Relaxed structures from a DFT study of these cases:
- an As vacancy with added H near the interface of Al2O3 on As-terminated In0.5Ga0.5As(001)
- an As vacancy near the interface of Al2O3 on As-terminated In0.5Ga0.5As(001)

They can include metastable forms and reference structures, such as a clean host or a free molecule. Learned potentials proposed many of the starting structures, and made any amorphous part.

A periodic cell (Al58As55Ga24H4In24O81, charge +1), relaxed in r2SCAN:
246
Lattice="11.849 0 0 0 11.7451 0 -0.5169 -0.4714 31.2563" pbc="T T T"
As 7.967 2.102 0.186
As 4.159 4.748 0.239
As 0.877 0.701 0.26
As 8.112 7.803 0.27
H 5.268 5.774 0.418
As 10.632 4.889 0.489
As 0.666 6.547 0.596
As 9.612 9.753 0.638
As 3.437 9.349 0.654
In 11.8 2.773 1.58
In 5.775 8.765 1.577
Ga 2.632 11.472 1.634
In 5.742 2.943 1.688
Ga 8.534 0.04 1.761
Ga 2.64 5.745 1.949
Ga 8.99 5.988 1.918
In 11.68 8.666 1.938
As 4.104 1.322 3.021
As 10.082 1.42 3.133
As 7.383 4.435 3.133
As 4.198 7.222 3.218
As 7.258 10.207 3.221
As 1.425 4.128 3.316
As 1.403 10.161 3.358
As 10.123 7.339 3.56
Ga 8.692 2.86 4.605
In 5.658 -0.054 4.657
Ga 2.853 2.74 4.696
In 5.719 5.736 4.72
Ga 2.818 8.658 4.715
In 11.59 11.659 4.699
In 11.723 5.67 4.784
Ga 8.643 8.795 4.809
As 7.329 1.383 6.102
As 1.427 1.323 6.163
As 4.171 4.217 6.185
As 10.032 4.257 6.179
As 1.461 7.197 6.191
As 7.288 7.25 6.191
As 4.144 10.171 6.171
As 10.048 10.218 6.232
Ga 8.684 -0.054 7.628
In 11.677 2.809 7.632
Ga 2.802 5.711 7.622
Ga 8.685 5.777 7.621
In 11.68 8.684 7.628
Ga 2.773 11.602 7.641
In 5.77 2.79 7.664
In 5.727 8.718 7.681
As 4.157 1.311 9.118
As 10.064 1.362 9.11
As 1.422 4.289 9.104
As 7.333 4.313 9.109
As 4.143 7.176 9.094
As 10.061 7.23 9.097
As 1.426 10.143 9.12
As 7.365 10.198 9.104
Ga 2.783 2.796 10.543
Ga 8.707 2.851 10.544
Ga 2.788 8.629 10.547
In -0.167 -0.105 10.565
In 5.788 -0.117 10.606
In 5.713 5.736 10.607
In 11.651 5.754 10.563
Ga 8.726 8.729 10.573
As 1.411 1.388 12.031
As 10.075 4.259 12.035
As 1.383 7.217 12.044
As 7.334 7.238 12.016
As 4.237 10.035 11.977
As 7.358 1.429 12.058
As 4.134 4.218 12.071
As 10.109 10.191 12.063
Ga 2.874 -0.173 13.272
Ga 8.687 5.749 13.424
Ga 8.791 0.011 13.48
Ga 2.676 5.652 13.459
In -0.192 2.845 13.574
In 5.738 2.801 13.623
In 5.802 8.646 13.609
In -0.156 8.719 13.564
As 1.577 10.252 14.839
As 4.096 1.179 14.89
As 4.068 7.05 14.898
As 10.006 7.183 14.903
As 7.464 10.295 14.897
As 7.386 4.346 15.038
As 10.164 1.353 15.136
As 1.38 4.272 15.115
Ga 2.961 8.773 16.25
Ga 8.954 8.918 16.314
In 5.699 -0.233 16.425
Ga 2.353 2.237 16.352
In 0.297 0.108 16.52
Ga 8.736 2.882 16.5
In 5.643 5.678 16.489
In 11.572 5.827 16.488
As 6.699 7.936 17.476
As 0.857 8.02 17.477
As 4.314 3.403 17.604
As 4.758 9.472 17.838
H 8.388 0.344 17.884
As 7.314 1.412 17.879
As 10.901 9.688 17.879
As 10.02 4.534 18.246
H 1.196 7.746 18.931
Al 2.992 3.968 19.425
Al 4.645 1.917 19.643
O 9.607 -0.281 19.71
O 4.672 0.238 19.829
O 1.399 4.624 19.831
O 6.87 5.889 19.834
O 0.079 1.951 19.917
Al -0.182 3.752 19.88
Al 8.639 5.718 19.95
Al 6.907 7.829 19.891
O 2.943 2.332 20.244
O 6.938 9.598 20.167
Al 10.427 1.049 20.352
O 8.765 7.49 20.411
Al 7.466 1.776 20.453
O 9.191 2.342 20.48
Al 8.323 10.649 20.484
O 3.802 5.161 20.556
Al 5.643 10.814 20.588
O 5.935 2.722 20.662
Al 1.553 1.352 20.808
Al 5.456 5.745 20.878
O 7.138 0.125 21.013
Al 2.128 5.81 21.084
O 5.44 7.516 21.104
O 1.138 -0.263 21.174
O 2.609 7.5 21.413
O 8.769 4.921 21.558
O 0.359 6.376 21.59
O 11.168 3.803 21.665
Al 9.768 8.252 21.728
O -0.359 8.851 21.858
O 9.116 9.909 21.889
Al 9.331 3.291 22.02
Al 4.109 8.339 21.999
O 4.674 10.094 21.969
O 10.533 0.796 22.159
Al 0.615 10.348 22.33
O 1.339 2.179 22.418
O 7.715 2.456 22.448
Al 6.004 3.257 22.412
O 6.228 5.064 22.37
Al 1.053 7.842 22.371
O 1.941 4.772 22.589
Al 0.151 5.037 22.663
O 4.315 2.815 22.805
Al 7.908 5.789 22.874
Al 2.657 3.236 22.964
O 9.122 7.142 23.007
O 1.915 9.391 23.006
Al 9.761 11.075 23.041
Al -0.315 1.953 23.103
Al 4.767 10.979 23.576
O 5.882 0.735 23.721
O 10.113 2.91 23.696
O 4.046 7.714 23.705
O 11.359 10.766 23.739
O 8.467 0.016 23.98
Al 7.456 1.511 23.996
O 1.154 7.335 24.085
O 3.523 0.525 24.208
O 6.25 3.113 24.316
O 8.352 4.746 24.286
O 6.109 9.977 24.31
Al 4.664 1.911 24.421
O -0.403 5.128 24.363
O 6.971 6.744 24.409
Al 2.535 8.595 24.558
O 8.968 9.282 24.62
O 0.369 1.416 24.659
Al 8.717 7.586 24.711
O 2.779 3.266 24.777
Al 5.24 7.08 24.82
O 3.754 9.956 24.844
Al 9.945 4.26 24.923
Al 7.71 10.389 24.885
Al 6.654 4.738 25.024
Al -0.042 -0.204 25.247
O 4.918 5.358 25.214
Al 0.671 6.232 25.368
Al 3.049 -0.331 25.738
Al 1.507 2.316 25.658
O 7.889 1.661 25.794
Al 3.442 4.581 25.883
O 1.352 10.715 25.868
O 2.27 5.819 26.01
O 9.573 6.828 25.987
Al 5.332 9.805 25.956
O 4.878 2.087 26.236
O 5.26 8.046 26.309
O 2.205 8.4 26.309
O 10.507 0.262 26.385
O 2.471 1.172 26.547
O 9.797 3.493 26.493
O 7.091 10.203 26.534
Al 9.476 1.722 26.635
O 0.707 3.454 26.594
Al 6.535 2.428 26.681
O 6.803 4.201 26.694
O 4.466 11.071 26.88
O 0.197 6.812 26.968
O 11.105 9.312 27.217
Al 10.42 7.63 27.328
Al 1.099 9.538 27.309
O 3.418 3.841 27.523
Al 2.046 6.963 27.528
Al 3.513 2.037 27.693
Al 10.689 10.929 27.879
Al 5.142 7.614 28.06
O 3.779 6.508 28.237
O 8.548 8.409 28.218
Al 7.761 9.974 28.154
O 6.897 2.026 28.333
Al 1.024 3.617 28.269
Al 6.729 4.901 28.315
O 0.513 11.147 28.348
O 9.372 1.943 28.404
Al 9.657 3.729 28.358
O 6.561 6.638 28.449
O 9.073 11.143 28.531
O 1.747 8.471 28.658
Al 4.792 11.167 28.656
O 1.9 2.14 28.836
O 8.42 4.935 28.786
O 1.612 5.314 28.8
O 4.68 9.149 28.802
O 4.528 1.3 28.943
O 11.272 4.11 28.896
O 10.312 6.774 28.925
Al 3.587 4.9 29.029
O 6.609 11.105 28.97
Al 7.979 0.783 29.139
Al 8.432 6.864 29.144
O 5.418 4.099 29.178
O 3.008 11.045 29.217
Al 1.567 0.423 29.421
Al -0.151 5.766 29.477
Al 3.031 9.284 29.604
Al 5.742 2.37 29.677
H 9.533 9.494 30.466

A periodic cell (Al58As56Ga24H4In24O81), relaxed in r2SCAN:
247
Lattice="11.849 0 0 0 11.7451 0 -0.5169 -0.4714 31.2563" pbc="T T T"
As 7.987 2.106 0.19
As 4.176 4.764 0.245
As 0.903 0.718 0.264
As 8.13 7.796 0.279
H 5.282 5.792 0.424
As 10.66 4.899 0.469
As 0.688 6.558 0.563
As 9.624 9.756 0.636
As 3.463 9.369 0.665
In -0.025 2.788 1.574
In 5.802 8.77 1.573
Ga 2.656 11.493 1.634
Ga 8.55 0.051 1.75
In 5.765 2.966 1.678
Ga 2.654 5.766 1.938
Ga 9.02 5.997 1.91
In 11.709 8.676 1.915
As 4.131 1.344 3.017
As 10.1 1.431 3.127
As 7.408 4.449 3.131
As 4.214 7.236 3.216
As 7.276 10.222 3.218
As 1.444 4.149 3.311
As 1.418 10.174 3.351
As 10.154 7.353 3.548
Ga 8.713 2.872 4.599
In 5.68 -0.035 4.652
Ga 2.878 2.764 4.686
In 5.74 5.751 4.714
Ga 2.836 8.676 4.71
In 11.604 11.671 4.692
In 11.746 5.688 4.781
Ga 8.668 8.809 4.795
As 1.448 1.345 6.143
As 7.347 1.401 6.101
As 4.194 4.237 6.185
As 10.053 4.274 6.171
As 1.48 7.217 6.19
As 7.311 7.269 6.179
As 4.161 10.194 6.163
As 10.062 10.23 6.23
Ga 2.787 -0.115 7.628
Ga 8.696 -0.041 7.627
In 11.707 2.83 7.617
Ga 2.824 5.735 7.622
Ga 8.707 5.797 7.61
In 11.695 8.699 7.63
In 5.792 2.81 7.668
In 5.749 8.741 7.667
As 4.165 1.336 9.111
As 10.097 1.375 9.086
As 1.437 4.315 9.099
As 7.365 4.334 9.102
As 4.163 7.211 9.086
As 10.075 7.243 9.099
As 1.44 10.174 9.105
As 7.367 10.219 9.11
Ga 2.801 2.83 10.541
Ga 8.757 2.866 10.523
Ga 2.8 8.668 10.537
In -0.161 -0.095 10.565
In 5.772 -0.101 10.612
In 5.744 5.772 10.588
In 11.662 5.765 10.574
Ga 8.735 8.747 10.573
As 1.415 1.414 12.02
As 7.39 1.445 12.001
As 4.155 4.268 12.048
As 1.388 7.269 12.02
As 7.346 7.263 12.021
As 4.209 10.073 12.007
As 10.114 4.247 12.054
As 10.116 10.203 12.066
Ga 2.824 -0.135 13.314
Ga 2.704 5.732 13.423
Ga 8.713 5.757 13.409
Ga 8.78 0.03 13.464
In 5.816 2.859 13.545
In -0.156 2.82 13.627
In -0.138 8.746 13.582
In 5.798 8.678 13.613
As 4.228 1.204 14.797
As 4.062 7.108 14.916
As 10.032 7.168 14.896
As 1.502 10.336 14.921
As 7.473 10.303 14.898
As 7.387 4.398 15.025
As 10.108 1.357 15.139
As 1.449 4.335 15.059
Ga 2.839 2.588 16.224
Ga 2.914 8.827 16.268
Ga 8.886 8.844 16.32
In 5.736 -0.19 16.435
Ga 8.701 2.921 16.521
In 5.693 5.777 16.506
In 11.568 5.773 16.509
In -0.077 -0.12 16.662
As 0.82 7.974 17.501
As 6.673 8.004 17.509
As 4.529 3.593 17.692
As 4.72 9.552 17.839
H 8.386 0.382 17.896
As 7.295 1.431 17.905
As 1.43 1.657 17.893
As 10.741 9.503 17.96
As 9.954 4.502 18.217
H 1.166 7.712 18.953
Al 2.886 4.014 19.313
Al 4.626 2.022 19.735
O 9.475 11.375 19.7
Al -0.183 3.633 19.756
O 1.327 4.687 19.774
O 6.801 5.902 19.822
O 4.591 0.342 19.925
Al 8.566 5.698 19.927
Al 6.849 7.83 19.927
O -0.153 1.861 20.097
O 6.832 9.597 20.204
O 8.713 7.467 20.394
Al 10.284 0.912 20.452
Al 1.483 1.167 20.463
Al 7.407 1.761 20.514
O 9.114 2.264 20.512
O 2.983 2.546 20.484
O 3.754 5.188 20.497
Al 8.222 10.614 20.563
Al 5.545 10.843 20.609
O 5.953 2.797 20.68
Al 5.401 5.743 20.886
O 7.049 0.117 21.065
Al 2.091 5.808 21.071
O 5.395 7.516 21.124
O 1.098 11.337 21.06
O 2.589 7.491 21.442
O 11.101 3.863 21.53
O 8.699 4.904 21.532
O 0.371 6.357 21.647
Al 9.759 8.209 21.683
O 11.461 8.813 21.882
O 9.054 9.828 21.903
Al 9.341 3.293 21.969
Al 4.073 8.344 22.029
O 4.613 10.108 21.996
O 10.465 0.586 22.217
O 1.297 1.979 22.253
Al 2.704 3.031 22.297
Al 0.583 10.324 22.321
O 6.199 5.093 22.391
Al 1.038 7.819 22.417
O 7.691 2.464 22.489
Al 6.009 3.284 22.46
O 1.933 4.606 22.47
Al 0.161 4.93 22.603
O 4.343 2.77 22.768
Al 7.903 5.784 22.879
Al -0.292 1.771 23.023
O 9.133 7.129 22.991
O 1.889 9.377 23.035
Al 9.701 10.844 23.206
O 10.179 2.855 23.594
Al 4.728 11.006 23.604
O 4.049 7.713 23.732
O 5.817 0.751 23.804
O 11.38 10.69 23.804
O 8.414 0.01 23.987
Al 7.403 1.498 24.009
O 1.18 7.308 24.122
O 3.464 0.513 24.223
O 8.383 4.73 24.283
O -0.382 5.084 24.322
O 6.079 9.963 24.316
O 6.221 3.139 24.356
O 7.006 6.775 24.402
Al 4.521 1.99 24.45
O 8.977 9.373 24.515
O 0.413 1.392 24.625
Al 2.529 8.583 24.582
Al 8.731 7.645 24.663
O 2.984 3.193 24.816
Al 9.992 4.162 24.834
Al 5.266 7.088 24.828
O 3.741 9.949 24.873
Al 7.655 10.418 24.895
Al 6.687 4.737 25.052
Al -0.001 -0.203 25.258
O 4.976 5.384 25.263
Al 0.714 6.141 25.352
Al 1.606 2.326 25.552
Al 3.042 -0.334 25.763
O 7.893 1.655 25.799
Al 3.493 4.554 25.865
O 1.363 10.7 25.915
O 2.326 5.805 26.009
O 9.547 6.956 25.987
Al 5.309 9.796 25.966
O 4.89 2.043 26.291
O 5.277 8.043 26.326
O 2.22 8.392 26.341
O 10.524 0.247 26.381
O 9.842 3.458 26.435
O 0.789 3.474 26.499
O 7.091 10.184 26.542
O 2.459 1.165 26.563
Al 9.487 1.699 26.615
Al 6.538 2.417 26.677
O 6.842 4.185 26.714
O 0.218 6.755 26.944
O 4.465 11.062 26.902
O 11.122 9.297 27.236
Al 10.49 7.612 27.304
Al 1.117 9.532 27.336
O 3.443 3.845 27.544
Al 2.076 6.946 27.519
Al 3.534 2.035 27.674
Al 10.691 10.918 27.878
Al 5.169 7.611 28.073
Al 1.065 3.623 28.189
Al 7.743 9.994 28.177
O 6.902 2.031 28.342
Al 9.682 3.733 28.297
Al 6.755 4.883 28.33
O 3.801 6.515 28.263
O 8.498 8.443 28.304
O 9.38 1.955 28.381
O 0.504 11.139 28.377
O 6.58 6.619 28.464
O 9.073 11.159 28.523
O 1.749 8.45 28.681
Al 4.789 11.176 28.669
O 1.893 2.149 28.825
O 11.301 4.114 28.821
O 8.457 4.933 28.771
O 1.633 5.317 28.781
O 4.696 9.144 28.822
O 10.329 6.783 28.903
O 4.516 1.301 28.97
Al 3.609 4.899 29.029
O 6.605 11.131 28.981
Al 7.993 0.803 29.131
Al 8.441 6.87 29.133
O 5.443 4.099 29.205
O 3.002 11.035 29.219
Al 1.573 0.437 29.405
Al -0.128 5.759 29.432
Al 3.04 9.274 29.606
Al 5.744 2.364 29.677
H 9.53 9.494 30.46
